Cs2F5OTlZr (space group I4mm) by r²SCAN shifted to the HSE06 gap + spin-orbit coupling → optical absorption edge at 1 μm⁻¹ (direct transitions only) 5.25 eV, computed optical absorption onset relative to E_g 0.18 eV, optical absorption edge at 10 μm⁻¹ (direct transitions only) 5.33 eV, α_direct at λ = 589 nm 0.00 per μm, ideal PCE at 0.5 μm absorber thickness (direct transitions only) 0.0 %
CaNSr (space group R3m) by r²SCAN+rVV10 → absolute value of eQV_zz/h at the calcium nucleus 1.60 MHz, highest pure quadrupole resonance frequency of calcium 0.342 MHz, principal component of the electric field gradient at the nitrogen site 1.11 ×10²¹ V/m², EFG asymmetry (N) 0.00, absolute value of eQV_zz/h at the nitrogen nucleus 0.551 MHz, highest pure quadrupole resonance frequency of nitrogen 0.413 MHz
Zr3P (space group Pnma) by r2SCAN → V/N 20 A^3/atom
O6RaV2 (space group C222) by r2SCAN → computed band-gap energy 3.1 eV
C12H14CuN4O4 (space group Fdd2) by r²SCAN+rVV10 → principal component of the electric field gradient at the copper site -3.50 ×10²¹ V/m², EFG asymmetry (Cu) 0.97, absolute value of eQV_zz/h at the copper nucleus 18.6 MHz, highest pure quadrupole resonance frequency of copper 10.7 MHz
Cu4Au3Ge (space group P4/mmm) by r2SCAN → density of states at the Fermi level with spin-orbit coupling 0.29 per eV per atom
SrCaS2 (space group P4/nmm) by HSE06 → computed band-gap energy 3.4 eV
Ba4CaCu3O9 (space group Pm-3n) by r2SCAN → modulus of rigidity 51.5 GPa, modulus of elasticity 133 GPa, Poisson ratio 0.29, D_calc 5.87 g/cc, modulus of hydrostatic compression 105 GPa, universal anisotropic index 0.33
LaP3Y2 (space group P-3m1) by r2SCAN → N_5d(E_F) of La in states/(eV·La atom) 0.060, N_4f(E_F) of La in states/(eV·La atom) 0.017, N_4d(E_F) of Y in states/(eV·Y atom) 0.048, N_3p(E_F) of P in states/(eV·P atom) 0.062
FeNi2Pt (space group I4/mmm) by r2SCAN → magnetic moment on the iron atom 3.26 Bohr magnetons, magnetic moment on the nickel atom 0.84 Bohr magnetons, magnetic moment on the platinum atom 0.38 Bohr magnetons
Co2InZr6 (space group Immm) by r2SCAN → ΔH_f -0.2 eV atom⁻¹
Mg4ScYZn2 (space group P-4m2) by r2SCAN → mean Bader atomic volume of yttrium 19.7 Å^3, mean Bader atomic volume of scandium 15.3 Å^3, mean Bader atomic volume of magnesium 14.0 Å^3, mean Bader atomic volume of zinc 37.0 Å^3
CuGa4Mg5 (space group P4/mmm) by r2SCAN → real part of the dielectric function at 633 nm -26, imaginary part of the relative permittivity at 633 nm 11
Cl7Cs4Pu (space group C2/m) by r²SCAN+rVV10 shifted to the HSE06 gap → optical absorption edge at 1 μm⁻¹ (direct transitions only) 3.99 eV, computed optical absorption onset relative to E_g 0.49 eV, optical absorption edge at 10 μm⁻¹ (direct transitions only) 6.49 eV, α_direct at λ = 589 nm 0.00 per μm, ideal PCE at 0.5 μm absorber thickness (direct transitions only) 0.0 %
C8H10CoN4O6S2 (space group P-1) by r²SCAN+rVV10 → hole effective mass at 11° from the c axis 3.6 m₀, effective mass of holes at 26° to the a-axis 12 m₀, hole effective mass at 15° from the normal to the ac plane 14 m₀
BaIrLa (space group P-3m1) by r²SCAN+rVV10 → N_5d(E_F) of Ba in states/(eV·Ba atom) 0.69, N_5d(E_F) of La in states/(eV·La atom) 0.51, N_4f(E_F) of La in states/(eV·La atom) 0.040, N_5d(E_F) of Ir in states/(eV·Ir atom) 0.14
Ba2KN4Re (space group P2_1) by r2SCAN → hole effective mass at 3° from the c axis 3.2 m₀, b-axis hole effective mass 6.0 m₀, hole effective mass m_h* at 3° from the (100) normal 9.3 m₀
Mg2O6TaV (space group P2_1/m) by r²SCAN+U → conduction-band density-of-states effective mass 4.2 m₀, effective DOS N_c (T = 300 K) 2.1e+20 cm^-3, energy offset of the next same-spin conduction band 0.06 eV, effective mass of a hole (m*_h) 9.8 m₀, density of states effective mass of holes 14 m₀, valence band effective density of states N_v at 300 K 1.4e+21 cm^-3
ScFe3Rh4 (space group P4/mmm) by r2SCAN → intraband plasma frequency 3.76 eV, rms band velocity at the Fermi level 3.36 ×10⁵ m/s, bulk resistivity × electron mean free path 15.5 ×10⁻¹⁶ Ω m², min. plasma freq. 3.25 eV, ħω_p (max) 3.99 eV, resistivity scaling figure of merit ρλ for the best axis 15.4 ×10⁻¹⁶ Ω m²
Sr2IrAu3Ge4 (space group P-4m2) by r2SCAN → dip position in the reflection spectrum 410 nm, dip reflectance 37 %
CuSn2Ti8 (space group C2/m) by r2SCAN → density of states at the Fermi level with spin-orbit coupling 0.63 per eV per atom
MgNiGe2 (space group Cmcm) by r2SCAN → real part of the dielectric function at 633 nm -3.5, imaginary part of the relative permittivity at 633 nm 23
AuGd4LiO8 (space group Cmmm) by HSE06 → computed direct band gap 3.63 eV, bandgap calculated with spin–orbit coupling (SOC) 3.64 eV
AlCr2O6V (space group R3) by r²SCAN+U → mean Bader atomic volume of aluminum 3.2 Å^3, mean Bader atomic volume of chromium 7.7 Å^3, mean Bader atomic volume of vanadium 7.8 Å^3, mean Bader atomic volume of oxygen 11.5 Å^3